Formula, Space group, Case, Functional, Remark, Result
Ti2Rh, "I4/mcm, No. 140", "Ag_Rh, dopant: Ag, 12.5%", r2SCAN, -, density of states within about 0.4 eV of the Fermi level 1.422 states/eV per atom
Ge2Al2S5, P-3m1, "sheet, 2 layers", vdW-DF-C09, doubtful, density of states within about 0.2 eV of the Fermi level 0.041 states/eV per atom
C15 CaAl2, "Fd-3m, No. 227", "Ga_Al, on 1 of 16 sublattice sites", RPBE+D3, -, density of states within about 0.4 eV of the Fermi level 0.507 states/eV per atom
Na6O2BrCl, "Fm-3m, No. 225", -, PBEsol, -, mean electronic relative permittivity 3.096; long-wavelength refractive index (mean over directions) 1.760; birefringence (extraordinary less ordinary index) 0.000
MoReS2Te2, "Imm2, No. 44", -, r2SCAN, -, lattice constant a 7.035 Å; lattice constant b 7.355 Å; lattice constant c 10.29 Å
Co9Cu, Amm2, "(010) surface, 12.5 Å film", LDA, -, density of states within about 0.2 eV of the Fermi level 0.978 states/eV per atom; spin polarisation near the Fermi level -71.45 %; largest spin moment on one atom 1.844 μB
Ge3Si3N8, "P-6, No. 174", "Ga_Si, on 1 of 6 sublattice sites", LDA, doubtful, net spin moment of the cell 0.002 μB; largest spin moment on one atom 0.001 μB
ThCoGa4, "Cmcm, No. 63", -, r2SCAN, -, lattice constant a 4.139 Å; lattice constant b 15.61 Å; lattice constant c 6.556 Å; density 8.938 g/cm³; mean distance to the nearest neighbour 2.554 Å; shortest distance between two atoms 2.312 Å
GeSi5, P3m1, "(11-20) surface, 5.9 Å film, hydrogen-capped", HSEsol, -, ionization potential 5.27 eV
InGaAl2O6, "Cm, No. 8", -, MACE-MPA-0 (machine-learned potential), -, volume 11.2 Å³ per atom
Ir3Te5Se, "Cm, No. 8", -, PET-OMat-S (machine-learned potential), -, bulk modulus 85 GPa
HfTiN2, "P4/mmm, No. 123", "Ti_Hf^0, cell size N_atoms = 32", r2SCAN, -, density of states within about 0.4 eV of the Fermi level 0.373 states/eV per atom
GeSi2N4, Pm, "neutral N vacancy (site 3 of 8), 28-atom cell", LDA, doubtful, net spin moment of the cell 0.115 μB; largest spin moment on one atom 0.012 μB
(010)-oriented InGaAl2N4 surface, "Cm, No. 8", film 6.4 angstroms in thickness, HSE06@PBE, -, ionization potential 6.46 eV
Hf4Te3SO20, "Pm, No. 6", -, SevenNet-l3i5 (machine-learned potential), -, energy of formation -1.98 eV per atom
WNi, P4/mmm, "(110) surface, 5.6 Å film", r2SCAN, -, work function 4.31 eV